DFT results

At the PBEsol level, the band of the scissor of SiH2 bonded to two O (one mode per cell) at the reacting site after the step O-SiH2(NHtBu)* + H2O → O-SiH2(OH)* + tBuNH2 (earlier: SiH2(NHtBu)2 binds at O-H and loses NHtBu as tBuNH2) on a-InGaZnO4 surface at a coverage of 6.9 OH/nm² (1.2 nm² cell) (remark: not checked against measurements; one small patch, and a learned potential made the glass; the product may have lower forms; rough, from few k-points) shows an infrared intensity (per cell, summed over both in-plane directions) of 50 km/mol.
At the DD-PBE0 on HSE06 geometries level, the C-Sc pair (CO–ScZr) in m-zirconia (charge +1, spin 1, on the O site with 3 Zr at a mean 2.09 Å, about C1 symmetry, nucleus: C with 1 O at 1.31 Å, 1 Sc at 2.37 Å and 3 Zr at 2.37 to 2.83 Å, part of the defect and with the most spin) shows an isotropic ¹³C hyperfine coupling a of 52.4 MHz, an axial ¹³C hyperfine coupling b (A∥ = a + 2b) of -30.3 MHz and a net spin on the atom (in its Voronoi cell) of 1.182 electrons.
According to PBEsol on r2SCAN geometries, vacancy-mediated W diffusion in trigonal Ni2Al3 (P-3m1) (on Al's site, paired with a vacancy of Al) (remark: not checked against measurements) has a solute-vacancy binding energy (positive if they attract) of 0.13 eV.
At the r2SCAN level, a Zn atom (bonded to 4 O; 3.46 Å from the defect) at interstitial H (charge -1; as a hydroxyl; nearest metals Ga at 2.4 Å, Zn at 2.7 Å, Ga at 2.7 Å, Ga at 3.0 Å and Zn at 3.1 Å) in gallium zinc oxide (amorphous, 2 Ga per 1 Zn) (remark: not checked against measurements; a learned potential made the glass; metals trap two of the electrons; without the cell's charged background, about 0.2 eV higher per unit of positive charge; with the core hole its sign may differ) shows an initial-state Zn 1s binding-energy shift (relative to its element's mean in the defect-free film) of 0.50 eV and an initial-state Zn 1s binding-energy shift (relative to the same atom without the defect) of 0.28 eV.
According to HSE06 on r2SCAN+rVV10 geometries, polar orthorhombic (Pca21) HfO2 with Al on 3.12% of the cation sites and V on 3.12% of the cation sites (stress-free, one quasi-random Hf30AlVO64 cell) (remark: not checked against measurements) has a calculated band gap (counting any defect levels) of 3.03 eV.
At the PBEsol level, the band of the antisymmetric deformation of CH3 bonded to O (2 modes per cell) at the reacting site before the step OMe* + H* → MeOH (earlier: MeOH dissociates at a bond to H) on clean Mo(110) surface (1.1 nm² cell) (remark: not checked against measurements) shows an infrared intensity (per cell, field normal to the surface) of 0.2 km/mol.
According to PBEsol, adsorbed atomic H on the (111) surface of Co (Fm-3m) (unreconstructed, with the B step (close-packed, with a triangular microfacet), on the vicinal (332) surface with terraces 11.3 Å wide, one H per 7.3 Å of step, with H at the step, in an fcc hollow, bonded to 1 Co of the step's foot and 2 Co of the terrace) (remark: not checked against measurements; on a coarse k-mesh; may be a saddle) has an energy above its best site at the step of 0.19 eV.
At the r2SCAN+rVV10 level, Pd at the coincidence interface of Cu(111) with two sheets of graphene (one solute atom per 0.66 nm², matched at 12:13 surface cells, rotated by 16.1°, graphene strained by -1.5% and -1.5%) (remark: the same calculation in r2SCAN missed its lab check; an idealized interface, with no sites tried inside the graphene) shows a Rice-Wang change in the work of separation per solute atom (negative if embrittling) (solute on the graphene fracture surface) of 3.53 eV and a change in the work of separation per area (solute on the graphene fracture surface) of 0.86 J/m².
According to B2GP-PLYP-D3(BJ)//ωB97X-D3(BJ), the gas-phase dissociative ionization e⁻ + TaCl4(hfac) → TaCl3(hfac) + Cl⁺ + 2 e⁻ (hfac: hexafluoroacetylacetonato) (remark: not checked against measurements) has a thermochemical threshold energy at 0 K of 16.28 eV.
At the harmonic transition-state theory on rev-vdW-DF2 level, the reaction Mo((CH3)3CN)2(N(CH3)2)2* → Mo((CH3)3CN)(N(CH3)2)2* + (CH3)3CN* on Si-terminated tetragonal MoSi2(112) precovered with 19.4 Mo per nm² (1.65 nm² cell) (remark: this method missed its lab check on clean surfaces' barriers; only an estimate, as no saddle converged; may be too fast, as any rise to the separated fragments isn't counted) shows a log10 of the reaction probability per collision from the gas (300 °C) of 0.0.
At the rev-vdW-DF2 on r2SCAN+rVV10 geometries level, one triplet O2 molecule in non-crystalline Al2O3 (at one cell's lowest site, centred 2.23 Å from the nearest atom of the undisturbed glass, closest contact O to O 2.41 Å) (remark: not checked against measurements; a learned potential made the glass; the search can miss sites where the gas takes an electron or reacts) shows a solution energy (from the free gas, negative if bound) of 0.64 eV.
According to harmonic transition-state theory on optB88-vdW//rev-vdW-DF2, the reaction AlH(CH3)2* → Al(CH3)2* + H* on Al-terminated γ-TiAl(110) precovered with 7.3 I per nm² (1.37 nm² cell) (remark: the same calculation in rev-vdW-DF2 missed its lab check on clean surfaces' barriers; the layer has a lower arrangement that the search missed; the surface itself rearranges; counts from the reactant's rearranged layer; the search may have missed a lower arrangement of the layer; may include a further rebuilding of the surface; the barrier may be too low, as DFT didn't follow the whole path; any barrier to entering the layer is left out) has a log10 of the reaction probability per collision from the gas (300 °C, if the layer doesn't block it) of -0.3.